Simulation summary

MgAgZn2Se4 (I-42m) was studied in HSE06, where its C11 equals 46.86 GPa, its C12 equals 59.42 GPa, its C13 equals 48.66 GPa, its C33 equals 80.20 GPa and its C44 equals 19.68 GPa.